Computed values

copper gallium diselenide (103) (I-42d) covered by molybdenum dioxide (100) (P42/mnm); r²SCAN+rVV10; minimum atom–atom distance between film and substrate 1.88 Å; interface dipole potential 0.59 eV
HgCdTe2(001) (P-4m2) [zincblende (100)] covered by tantalum monoboride (010) (Cmcm); r²SCAN+rVV10; minimum atom–atom distance between film and substrate 2.79 Å; interface dipole potential 0.00 eV
In4Sn3O12(001) (P-1) covered by Ti2AlC(0001) (P63/mmc); r²SCAN+rVV10; minimum atom–atom distance between film and substrate 1.98 Å; interface dipole potential -0.21 eV
Gd3NbO7(100) (Cmcm) covered by nickel diantimonide (010) (Pnnm); r²SCAN+rVV10; minimum atom–atom distance between film and substrate 2.07 Å